r2SCAN meta-GGA gives wurtzite AlN:Sc with 41.7% cation substitution and Sc columns running along the c axis (σ = 0, Al28Sc20N48 cell, uniform +P → layered hexagonal → −P switching) (remark: not checked against measurements) a ΔE_sw (switching barrier) of 83.8 meV per formula unit and an energy difference between the reversed and initial states at fixed dopant positions of -0.1 meV per formula unit.
RPBE//r²SCAN+rVV10 predicts that the reaction 1/2 N2(g) → N(surface) on N-adsorbed Cu(100) (θ = 1.0 N/nm², initially adsorbate-free surface) (1.01 nm² supercell) (remark: r2SCAN+rVV10 missed its lab check) has a coverage-averaged reaction energy, 0 → this coverage of 0.99 eV.
RPBE on rescaled rev-vdW-DF2 geometries predicts that the Zr_Ni defect 1.7 Å beneath the Ni/Si-terminated (111) surface of NiSi (lattice parameters b < a < c, Zr moves off the lattice site on relaxation) (remark: the same calculation in rev-vdW-DF2 missed its lab check on pure metals; a whole plane shifted sideways, so it may depend on the slab's size; metastable, as a structure with a displaced host atom lies lower) has a Zr-for-Ni substitutional energy E_subst (reference states: pure solid Zr, pure ferromagnetic solid Ni) of 0.57 eV.
r²SCAN-D4//ωB97X-D3(BJ) predicts that the gas-phase dissociation W(CO)4(PF3) → W(CO)3(PF3) + CO (remark: not checked against measurements) has a bond dissociation energy at 0 K of 2.15 eV.
r²SCAN+rVV10 on rescaled rev-vdW-DF2 geometries gives sulfur interstitial in the subsurface region of Ir(111) (S areal density 1.7 nm⁻², energetically preferred site in the top 2.15 Å of the solid) (remark: the same calculation in rev-vdW-DF2 missed its lab check on pure metals; metastable, as a structure with a displaced host atom lies lower) a ΔE_abs of S vs. gas-phase H2S − H2 (negative = exothermic) of 1.92 eV and an energy referenced to sulfur adsorbed on the surface of 4.35 eV.
HSE06 ΔSCF on r²SCAN+rVV10 geometries gives an N atom (in C6H18HfN3; bonded to 2 C and Hf) of the adsorbed product of the step Hf(NMe2)4 → Hf(NMe2)3* + NMe2* on bare, unpassivated (-111) surface of the monoclinic polymorph of HfO2 (adsorbate coverage of 0.76 per nm²) (remark: its lab check passed, but had no case like this; the product may have lower forms) a N 1s core-electron binding energy (CEBE) from the adsorbate-free substrate's vacuum level on a scale anchored to one measured line of 402.99 eV.
optB88-vdW//rev-vdW-DF2 gives AlF3(a) → AlF2(a) + F(a) on IrAl(110)-Al/Ir (remark: the same calculation in rev-vdW-DF2 missed its lab check) a barrier height from the adsorbed reactant to the transition state of 0.78 eV and an E_TS − E(gas-phase reactant) of -1.52 eV.
RPBE gives the Si(C) defect in rock-salt TiC (Fm-3m) (remark: not checked against measurements) a diagonal component of the isotropic elastic dipole tensor, P_11 = P_22 = P_33 (positive for lattice expansion) of 17.1 eV.
r²SCAN on HSE06 geometries predicts that Cu on C's site in C (Fd-3m) (charge 0, spin 3/2, about Td symmetry, nucleus: C with 4 C at 1.50 to 1.55 Å, 2.56 Å from the atom with the most spin, mean of 12 alike) (remark: in a test radical the isotropic part was over 25% off the all-electron value) has an isotropic ¹³C hyperfine coupling constant of -3.26 MHz and an anisotropic ¹³C HFC A_aniso (A∥ = A_iso + 2A_aniso) of 0.92 MHz.
RPBE//r²SCAN+rVV10 gives the reaction O-H* + Hf(NMe2)4 → O-Hf(NMe2)3* + HNMe2 (first ligand exchange) on amorphous InGaZnO4 with 6.9 OH groups per square nanometer (1.16 nm² supercell) (remark: r2SCAN+rVV10 missed its lab check on barriers; a barrierless path may exist; a higher saddle may lie on the way; a lower path may exist; a more strongly bound state lies off this path; one patch of a glass that a learned potential made) an activation barrier relative to the adsorbed state of -0.78 eV.
r²SCAN+rVV10//rev-vdW-DF2 predicts that the elementary step RuO3* → RuO2* + O* on C-covered Ru(0001) with 3.9 preadsorbed C atoms per nm² (supercell area of 1.02 nm²) (remark: the same calculation in rev-vdW-DF2 missed its lab check on clean surfaces' barriers; the search may have missed a lower arrangement of the layer) has a coverage-induced shift of the transition-state energy from its clean-surface value, both relative to the gas phase of 1.03 eV.
HSE06 hybrid DFT gives the Mo(Zr) defect in tetragonal ZrO2 (remark: less sure for a partly filled d or f shell; the host's gap may be too narrow) an ε(2-/-) − E_v of 5.26 eV and an E_c − ε(2-/-) of 0.48 eV.
r²SCAN+rVV10 predicts that the tetragonal P42/nmc phase of ZrO2 with Y (12.5% of cation sites) and Ti (6.25% of cation sites), charge-balanced by vacancies on 3.12% of the O sublattice (relaxed lattice parameters and positions (zero stress), one Zr26Y4Ti2O62 SQS, no configurational averaging) has an effective CN of Y of 7.8, a d_mean(Y), bond length of 2.328 angstrom, an effective CN of Zr of 6.8, a d_mean(Zr), bond length of 2.157 angstrom, an effective CN of Ti of 4.7 and a d_mean(Ti), bond length of 1.918 angstrom.
r²SCAN+rVV10 gives the reaction Ga* + 3 F* + Hhfac(g) → Ga vacancy + GaF2(hfac)(g) + HF(g) at a top Ga atom (originally bonded to 3 F and 2 O) on fluorinated β-Ga2O3(010) with 11.6 F/nm² (1.37 nm² supercell) (remark: this method missed its lab check on which materials etch; the surface is metastable, as it has a lower form) an overall energy of reaction per atom etched of 4.12 eV.
PBE0-D3(BJ)//ωB97X-D3(BJ) predicts that gaseous Si2HCl5 (name: pentachlorodisilane) has a first vertical ionization energy of 10.21 eV and an adiabatic IE of 9.52 eV.
HSE06 hybrid DFT predicts that Zr-doped 2H-MoS2 monolayer (free-standing) with Zr replacing Mo and a neighbouring adsorbed H atom (remark: the same atoms are lower as another defect; not checked against measurements) has a formation energy when neutral (from hcp Zr, H2 gas and bcc Mo) of -0.12 eV.
LAK ΔSCF on r²SCAN geometries predicts that an O atom (neighbours Zn at 1.89 Å (which has 4 O), Zn at 1.92 Å (4 O), Zn at 1.96 Å (4 O), Zn at 2.04 Å (5 O); 3.36 Å from the defect) at an O vacancy (charge +2; the missing O was bonded to 4 Zn; nearest metals Zn at 1.7 Å, Zn at 2.1 Å, Zn at 2.9 Å, Zn at 2.9 Å and Zn at 3.0 Å) in amorphous InZnO_x (In/Zn = 1/5) (remark: not checked against measurements; a learned potential made the glass; without the cell's charged background, about 0.2 eV higher per unit of positive charge) has an O 1s core-level binding energy shift relative to the O average in the defect-free film of -0.46 eV.
r²SCAN with half a core hole gives an O atom (neighbours Ga at 1.86 Å (which has 4 O), Zn at 2.01 Å (4 O), In at 2.11 Å (6 O)) in amorphous In-Ga-Zn oxide (In:Ga:Zn = 2:2:1) (defect-free, quenched sample 2, 1 eV broadening, energy scale calibrated to ZnO's measured peak) (remark: such values missed their lab check; a learned potential made the glass) a X-ray absorption onset E_onset at the O K edge (0.25 Mb criterion) of 531.34 eV, an E_centroid (O K-edge XAS, 528–548 eV) of 538.37 eV, an energy position of peak 1 of 2 in the O K-edge X-ray absorption near-edge structure of 535.8 eV and a hν at the 2nd of 2 O K-edge absorption maxima of 539.0 eV.
LAK on r²SCAN geometries predicts that an O atom (bonded to 1 In, 1 Ga and 1 Zn; 3.77 Å from the defect) at an O vacancy holding one H (charge +1; as H on metal; the missing O was bonded to 2 In, 1 Ga and 1 Zn; nearest metals In at 1.8 Å, Zn at 2.2 Å, Ga at 2.2 Å, In at 2.5 Å and Zn at 3.4 Å) in amorphous In-Ga-Zn-O (In:Ga:Zn = 1:3:6) (remark: such values missed their lab check; a learned potential made the glass; includes a lasting rearrangement of the glass) has a ¹⁷O quadrupole coupling constant (C_Q) of 6.13 MHz.
rev-vdW-DF2 gives MoCl(ads) on Cl-precovered Mo(321) with an Cl areal density of 7.2 × 10^14 cm⁻² (supercell area of 1.11 nm²) (remark: the layer rearranges into a higher form than its reference, and a lower one may exist; an adsorbed state may be short-lived) a shortest bond between an Mo atom of the adsorbate and an Mo atom of the surface of 2.44 angstrom, a minimum bond length from adsorbed-species chlorine to surface molybdenum of 2.49 angstrom and a Mo-Cl bond length of the adsorbed species of 2.47 angstrom.
HSE06 hybrid DFT gives the Mn(Al) defect in w-AlN (minimum-energy configuration at every charge state) (remark: not checked against measurements) a trace of the relaxation volume tensor for q = -1, E_F at the VBM of 6.3 Å3, a relaxation volume ΔV_rel of the -1 charge state, Fermi energy at the conduction band edge of -0.7 Å3, a strain derivative of the defect formation energy, dE_f/dε, for biaxial tension in the (001) plane, q = -1, E_F at the VBM of -226 meV/% and a strain sensitivity of the charged-state formation energy at the VBM, q = -1, uniaxial tensile stress along [100], signed per unit tensile strain of -80 meV/%.
r²SCAN on r²SCAN+rVV10 geometries gives the reaction Si-O + HF → Si-F + H-O of one molecule with one Si-O bond in organosilicate glass (SiCOH) with one methyl group to three Si (modelled as Si30C10O55H30) (lowest found in a search over such bonds) (remark: the same calculation in r2SCAN+rVV10 missed its lab check on reaction energies; the glass is a bond-switching model) a net reaction energy E_rxn (reference: molecule in vacuum and empty glass matrix, negative values favorable) of -0.92 eV.
r²SCAN-D4//ωB97X-D3(BJ) predicts that the gas-phase dissociation Mg(iPr-amd) → Mg + iPr-amd (iPr-amd: N,N'-diisopropylacetamidinato) (remark: not checked against measurements) has a bond dissociation energy at 0 K of 2.64 eV.
r²SCAN+rVV10 predicts that wurtzite GaN co-doped with Sr (12.5% of cation sites) and Ge (12.5% of cation sites) (σ = 0, monodomain, single SQS configuration, Ga36Sr6Ge6N48) has an e33^clamped-ion of -0.79 C/m2, an internal-strain part of the piezoelectric stress constant e33 of 1.51 C/m2 and a C33 at fixed internal atomic coordinates of 397 GPa.